Computed values

With PBEsol, we obtain for Ti6Al7 (R-3m, no. 166) a density of 3.84 g/cm3, an energy above the convex hull of competing phases of 60 meV per atom and a density of states at the Fermi energy of 0.63 per eV per atom.

With BEEF-vdW, on RPBE's structures, we obtain for the (112) surface of VZnAl2 (I4/mmm) (slab: large) a BEEF-vdW hydrogen adsorption energy E_ads of -0.33 eV, a BEEF-vdW adsorption energy of OH of -1.12 eV and a BEEF-vdW adsorption energy of H relative to that of OH of 0.79 eV.

Calculations on Pr2(CN2)NBr (Cmmm, no. 65) with HSE06 yield a density of 5.40 g/cm3 and an energy above the convex hull of competing phases of -66 meV per atom.

With r²SCAN, we obtain for F at an interstitial site in Ni8GeSi7 (P-1, no. 2) (remark: with the framework broken) a binding energy for single-F insertion of -0.09 eV.

With r²SCAN, we obtain for the (103) TiW2Re surface (Immm, no. 71) a work function φ of 3.86 eV.

With r²SCAN, we obtain for Cu8RhB8C31N32 (P1, no. 1) a density of 2.02 g/cm3, an energy above the convex hull of competing phases of 532 meV per atom and an E_coh per atom of 5.69 eV/atom.

Calculations on CaCd2Se2S (Cmc21, no. 36) with r2SCAN+rVV10 yield a volume per atom of 29.2 Å^3/atom.

With r²SCAN, we obtain for interstitial Fe in Bi2Mg4O9 (P-3c1) (remark: may include the filling of a band) a binding energy for single-Fe insertion of 0.65 eV.

With the study of a defect (r2SCAN+rVV10, against HSE06's band edges), we obtain for Ag on Cd's site in Cd4Te3Se (Pmm2) a defect formation energy at mid-gap under the most favorable growth conditions of 0.45 eV.

With r²SCAN, we obtain for Pd5B (P21/c) a magnetic moment per atom of 0.00 μB/atom.

With r²SCAN, we obtain for Ti2TaGe2 (P4/mbm, no. 127) a magnetic moment per atom of 0.00 μB/atom.

Calculations on GeW7Si16O48 (C2) with r2SCAN+U (remark: the magnetic order is undecided) yield a magnetic moment per atom of 0.19 μB/atom.